Computed values

formula	symmetry	case	functional	result
B2 CoSi	-	uniaxial [001] strain of +1.6%	DFT-PBEsol	DOS near EF (about ±0.2 eV) 0.834 states/eV per atom; Fermi-surface average of vF 2.626 10⁵ m/s; spin polarisation near the Fermi level -50.33 %; highest spin magnetic moment among all atomic sites 0.469 μ_B; strain energy per atom -1.786 meV per atom; uniaxial stress (tension positive) -1.713 GPa
ordered Mg0.25Zn0.75Pt	I4/mmm	-	DFT (LDA)	DOS near EF (about ±0.2 eV) 0.221 states/eV per atom